{"compound": "reaction Ru(C6H6)(chd)* → Ru(C6H6)* + chd* on Ru(0001) precovered with 7.5 H per nm²", "system": "1.59 nm² cell, chd: 1,3-cyclohexadiene", "method": "rev-vdW-DF2", "remark": "this method missed its lab check on clean surfaces' barriers; only an estimate, as no saddle converged", "E_TS − E_IS, with the adsorbed reactant as initial state [eV]": 3.44, "E_TS relative to the gas-phase reactant [eV]": 1.83}